DFT results

When Ag5Os2Cl12 (P-1) is calculated with r2SCAN+rVV10, the 4d orbital population per Ag atom (occupied states) is 9.8, the centre of gravity of the occupied Ag 4d states with respect to the Fermi energy is -2.36 eV, the 5d orbital population per Os atom (occupied states) is 6.2, the centre of gravity of the occupied Os 5d states with respect to the Fermi energy is -4.32 eV, the 3p orbital population per Cl atom (occupied states) is 5.4 and the centre of gravity of the occupied Cl 3p states with respect to the Fermi energy is -3.33 eV. When TlAgFe2Cl8 (R-3) is calculated with r2SCAN+U+rVV10, the 6s orbital population per Tl atom (occupied states) is 2.0, the thallium 6s band centre (filled states only, valence band top at zero) is -3.51 eV, the 6p orbital population per Tl atom (occupied states) is 0.7, the 4d orbital population per Ag atom (occupied states) is 9.9, the silver 4d band centre (filled states only, valence band top at zero) is -1.54 eV and the 3d orbital population per Fe atom (occupied states) is 5.8. We ran r²SCAN on Ba8IrPdAu2 (P2/m) and found that its 5d orbital population per Au atom (occupied states) is 9.9 and its centre of gravity of the occupied Au 5d states with respect to the Fermi energy is -4.83 eV. We ran r²SCAN on Sr2Pt6SiAs (R-3m) and found that its 5d orbital population per Pt atom (occupied states) is 9.1, its centre of gravity of the occupied Pt 5d states with respect to the Fermi energy is -3.33 eV, its 3p orbital population per Si atom (occupied states) is 2.9, its centre of gravity of the occupied Si 3p states with respect to the Fermi energy is -4.54 eV, its 4s orbital population per As atom (occupied states) is 1.5 and its centre of gravity of the occupied As 4s states with respect to the Fermi energy is -13.02 eV. When PrNiGa (Pnma) is calculated with r²SCAN, the 5d orbital population per Pr atom (occupied states) is 2.4, the centre of gravity of the occupied Pr 5d states with respect to the Fermi energy is -2.20 eV, the 3d orbital population per Ni atom (occupied states) is 8.8, the centre of gravity of the occupied Ni 3d states with respect to the Fermi energy is -1.82 eV, the 4s orbital population per Ga atom (occupied states) is 1.2 and the centre of gravity of the occupied Ga 4s states with respect to the Fermi energy is -6.54 eV. We ran r²SCAN on KNaBeF4 (P21/m) and found that its 3p orbital population per K atom (occupied states) is 6.0, its potassium 3p band centre (filled states only, valence band top at zero) is -9.25 eV, its 2p orbital population per F atom (occupied states) is 5.7 and its fluorine 2p band centre (filled states only, valence band top at zero) is -1.23 eV. When LaNiCu4 (P-6m2) is calculated with r²SCAN, the 3d orbital population per Cu atom (occupied states) is 9.7 and the centre of gravity of the occupied Cu 3d states with respect to the Fermi energy is -3.28 eV. We ran r2SCAN+U on RbV2(PO4)3 (C2) and found that its 2p orbital population per O atom (occupied states) is 5.0 and its oxygen 2p band centre (filled states only, valence band top at zero) is -3.89 eV. We ran r²SCAN on Y3Ag2Sn (Cmmm) and found that its 5p orbital population per Sn atom (occupied states) is 3.2 and its centre of gravity of the occupied Sn 5p states with respect to the Fermi energy is -2.43 eV. We ran r²SCAN on Mg4Au2In5 (P2/m) and found that its 5d orbital population per Au atom (occupied states) is 9.8, its centre of gravity of the occupied Au 5d states with respect to the Fermi energy is -5.32 eV, its 5s orbital population per In atom (occupied states) is 1.4, its centre of gravity of the occupied In 5s states with respect to the Fermi energy is -5.34 eV, its 5p orbital population per In atom (occupied states) is 2.5 and its centre of gravity of the occupied In 5p states with respect to the Fermi energy is -3.13 eV. We ran r²SCAN on SrBi2SnO6 (R3) and found that its 6s orbital population per Bi atom (occupied states) is 1.8, its bismuth 6s band centre (filled states only, valence band top at zero) is -8.40 eV, its 6p orbital population per Bi atom (occupied states) is 1.4, its bismuth 6p band centre (filled states only, valence band top at zero) is -3.39 eV, its 5s orbital population per Sn atom (occupied states) is 0.7 and its tin 5s band centre (filled states only, valence band top at zero) is -6.10 eV. We ran r²SCAN on Mg4Ga15Al (P4/mmm) and found that its 4s orbital population per Ga atom (occupied states) is 1.3, its centre of gravity of the occupied Ga 4s states with respect to the Fermi energy is -5.63 eV, its 4p orbital population per Ga atom (occupied states) is 2.1, its centre of gravity of the occupied Ga 4p states with respect to the Fermi energy is -4.07 eV, its 3p orbital population per Al atom (occupied states) is 1.8 and its centre of gravity of the occupied Al 3p states with respect to the Fermi energy is -5.12 eV. We ran r2SCAN+rVV10 on C22H32N2O5 (P1) and found that its 2p orbital population per C atom (occupied states) is 2.8, its carbon 2p band centre (filled states only, valence band top at zero) is -4.29 eV, its 1s orbital population per H atom (occupied states) is 0.7, its hydrogen 1s band centre (filled states only, valence band top at zero) is -4.88 eV, its 2p orbital population per O atom (occupied states) is 4.5 and its oxygen 2p band centre (filled states only, valence band top at zero) is -3.22 eV. We ran r²SCAN on CaCu6Ga12 (R-3m) and found that its 3d orbital population per Cu atom (occupied states) is 9.7, its centre of gravity of the occupied Cu 3d states with respect to the Fermi energy is -3.93 eV, its 4s orbital population per Ga atom (occupied states) is 1.2, its centre of gravity of the occupied Ga 4s states with respect to the Fermi energy is -6.46 eV, its 4p orbital population per Ga atom (occupied states) is 2.3 and its centre of gravity of the occupied Ga 4p states with respect to the Fermi energy is -4.07 eV. We ran r2SCAN+rVV10 on BaSr2As2 (P-3m1) and found that its 5p orbital population per Ba atom (occupied states) is 6.0, its barium 5p band centre (filled states only, valence band top at zero) is -12.85 eV, its 4s orbital population per As atom (occupied states) is 1.8, its arsenic 4s band centre (filled states only, valence band top at zero) is -8.68 eV, its 4p orbital population per As atom (occupied states) is 5.0 and its arsenic 4p band centre (filled states only, valence band top at zero) is -0.62 eV. We ran r²SCAN on LaTa4Ge2 (Cmmm) and found that its 4s orbital population per Ge atom (occupied states) is 1.3, its centre of gravity of the occupied Ge 4s states with respect to the Fermi energy is -9.01 eV, its 4p orbital population per Ge atom (occupied states) is 3.0 and its centre of gravity of the occupied Ge 4p states with respect to the Fermi energy is -2.94 eV.